{"compound": "amorphous SiC:H dielectric whose H atomic fraction is 42% (represented by Si₄₀C₄₄H₆₀)", "system": "reaction Si-C + HCl → Si-Cl + H-C of one molecule with one Si-C bond, one 1.88 Å bond taken as typical, Si (attacked, 4 C neighbours) and C (leaving, 2 H and 2 Si neighbours at 107°, 108° and 111° to the bond), bare site before the molecule comes", "method": "r²SCAN+rVV10", "remark": "the glass is a bond-switching model", "net charge on the attacked Si by Bader partitioning [e]": 2.72, "atoms-in-molecules (AIM) net charge of the leaving carbon [e]": -1.46}
{"compound": "amorphous CaMgSi2O6", "system": "reaction Si-O + HF → Si-F + H-O of one molecule with one Si-O bond, at one 1.62 Å bond picked for a low transition state, with the attacked Si bonded to 4 O, and the leaving O to 1 Si and 2 Mg at angles of 110° and 120° to the bond, in the product", "method": "r²SCAN+rVV10", "remark": "a learned potential made the glass; other bonds change too; the attacked bond doesn't fully break", "net charge on the attacked Si by Bader partitioning [e]": 3.25, "atoms-in-molecules (AIM) net charge of the leaving oxygen [e]": -1.51, "partial charge (Bader) on the molecule's F [e]": -0.86, "net atomic charge of the transferred H from Bader analysis [e]": 0.68}
{"compound": "a-Si:H (10% H, H₁₂Si₁₀₈ cell)", "system": "reaction Si-H + HBr → Si-Br + H2 of one molecule with one Si-H bond, at one 1.49 Å bond picked for a low transition state, with the attacked Si bonded to H at 1.49, Si at 2.37, Si at 2.42 and Si at 2.48 Å, and the leaving H to 1 Si, at the transition state", "method": "r²SCAN+rVV10", "remark": "a learned potential made the glass; other bonds change too; the highest of 3 saddles; a higher saddle may lie on the way; the gap nearly closes, so one determinant may be unreliable", "net charge on the attacked Si by Bader partitioning [e]": 0.02, "atoms-in-molecules (AIM) net charge of the leaving hydrogen [e]": -0.03, "partial charge (Bader) on the molecule's Br [e]": -0.57, "net atomic charge of the transferred H from Bader analysis [e]": 0.00}
{"compound": "H-free amorphous silicon oxycarbide with 9 at.% C (Si₄₂C₁₀O₆₄ model)", "system": "reaction Si-O + H2S → Si-SH + H-O of one molecule with one Si-O bond, encounter complex before reaction at one bond chosen for a low-lying saddle point, originally 1.68 Å long, with target Si attached to 3 O and 1 C and departing O to 2 Si at 125° relative to the bond", "method": "r²SCAN+rVV10", "remark": "the glass is a bond-switching model", "net charge on the attacked Si by Bader partitioning [e]": 3.14, "atoms-in-molecules (AIM) net charge of the leaving oxygen [e]": -1.62, "partial charge (Bader) on the molecule's S [e]": 0.08, "net atomic charge of the transferred H from Bader analysis [e]": -0.02}
{"compound": "amorphous SiOCN (hydrogen content 11 at.%, cell composition Si₄₀O₄₀N₁₈C₁₀H₁₄)", "system": "reaction Si-N + HBr → Si-Br + H-N of one molecule with one Si-N bond, at one 1.73 Å bond picked as typical, with the attacked Si bonded to 3 O and 1 N, and the leaving N to 3 Si at angles of 115° and 122° to the bond, before the molecule comes", "method": "r²SCAN+rVV10", "remark": "the glass is a bond-switching model", "net charge on the attacked Si by Bader partitioning [e]": 3.21, "atoms-in-molecules (AIM) net charge of the leaving nitrogen [e]": -2.33}
{"compound": "hydrogenated amorphous silicon carbonitride (SiCN:H) with 21% H (modelled as Si46N32C26H28)", "system": "reaction Si-C + H2 → Si-H + H-C of one molecule with one Si-C bond, at one 1.91 Å bond picked as typical, with the attacked Si bonded to 2 N and 2 C, and the leaving C to 1 H and 3 Si at angles of 97°, 112° and 127° to the bond, with the molecule beside it, before it reacts", "method": "r²SCAN+rVV10", "remark": "the glass is a bond-switching model", "net charge on the attacked Si by Bader partitioning [e]": 2.91, "atoms-in-molecules (AIM) net charge of the leaving carbon [e]": -2.11, "atoms-in-molecules (AIM) net charge of the molecule's attacking hydrogen [e]": 0.01, "net atomic charge of the transferred H from Bader analysis [e]": -0.02}
{"compound": "borophosphosilicate glass with three B and two P to 14 Si (modelled as Si28B6P4O75)", "system": "reaction Si-O + HCl → Si-Cl + H-O of one molecule with one Si-O bond, at one 1.6 Å bond picked for a low product, with the attacked Si bonded to 4 O, and the leaving O to 1 B and 1 Si at an angle of 140° to the bond, in the product", "method": "r²SCAN+rVV10", "remark": "the glass is a bond-switching model", "net charge on the attacked Si by Bader partitioning [e]": 3.21, "atoms-in-molecules (AIM) net charge of the leaving oxygen [e]": -1.50, "partial charge (Bader) on the molecule's Cl [e]": -0.74, "net atomic charge of the transferred H from Bader analysis [e]": 0.67}